Within transition-state theory on r²SCAN+rVV10, the reaction SiH4(g) → SiH3* + H* (dissociative adsorption) at neighbouring atoms of two dimers in one row (bare Si and bare Si) on otherwise H-covered Si(001) with a (2×1) reconstruction (2.36 nm² cell) (remark: this method missed its lab check on barriers; the saddle may be that of another motion) is found to have a log₁₀ of the rate of crossing the barrier from the gas, per free site, in s⁻¹, at p = 1 Torr and T = 400 °C of 3.5, a log₁₀ of the rate of crossing the barrier from the gas, per free site, in s⁻¹, at p = 1 Torr and T = 600 °C of 3.6, a log₁₀ of the rate of crossing the barrier from the gas, per free site, in s⁻¹, at p = 1 Torr and T = 800 °C of 3.6, a log₁₀ of the rate of crossing the barrier from the gas, per free site, in s⁻¹, at p = 1 Torr and T = 1000 °C of 3.7 and a log10[k(400 °C)/s⁻¹], starting from the adsorbed state of 10.5.
Within transition-state theory on RPBE//r²SCAN+rVV10, the etch step (*O)SiF3 + HF(g) → *OH + SiF4(g) (HF breaking the last Si-O back bond, with a neighbouring group of the surface as the proton's relay; once the site has reacted with 2 HF) on hydroxylated α-cristobalite SiO2(101) with 4.9 single silanols per nm² (1.63 nm² cell) (remark: r2SCAN+rVV10 missed its lab check on barriers) is found to have a log10 of the rate per vacant site in s⁻¹ for barrier crossing from the gas phase, 1 Torr and 25 °C of -32.6, a log10 of the rate per vacant site in s⁻¹ for barrier crossing from the gas phase, 1 Torr and 250 °C of -18.5, a log10 of the rate per vacant site in s⁻¹ for barrier crossing from the gas phase, 1 Torr and 600 °C of -10.9, a log10 of the kinetic constant in s⁻¹ for the adsorbed molecule passing over the barrier at 25 °C of -29.3, a log10 of the kinetic constant in s⁻¹ for the adsorbed molecule passing over the barrier at 250 °C of -12.3 and a log10 of the kinetic constant in s⁻¹ for the adsorbed molecule passing over the barrier at 600 °C of -3.3.
Within transition-state theory on HSE06-D3(BJ)//r²SCAN+rVV10, the etch step (*Ge)2(*GeH)Si(OH) + H2O(g) → (*Ge)(*GeH)Si(OH)2 + *GeH (H2O breaking the Si-Ge back bond) on (2×1) Si0.5Ge0.5(100) with one hydrogen atom chemisorbed on each atom of the surface dimers (at the Si that starts bonded to O at 1.66, Ge at 2.39, Ge at 2.39 and Ge at 2.46 Å, whose 2.39 Å bond breaks, 1.22 nm² cell) (remark: r2SCAN+rVV10 missed its lab check on barriers; one random arrangement of the alloy) is found to have a base-10 logarithm of the reaction rate in s⁻¹ per unoccupied site, starting from the gaseous reactant at 1 Torr and 25 °C of -14.7, a base-10 logarithm of the reaction rate in s⁻¹ per unoccupied site, starting from the gaseous reactant at 1 Torr and 250 °C of -7.5, a base-10 logarithm of the reaction rate in s⁻¹ per unoccupied site, starting from the gaseous reactant at 1 Torr and 600 °C of -3.5, a log base 10 of the per-second reaction rate constant of the adsorbed species at 25 °C of -12.4, a log base 10 of the per-second reaction rate constant of the adsorbed species at 250 °C of -2.1 and a log base 10 of the per-second reaction rate constant of the adsorbed species at 600 °C of 3.4.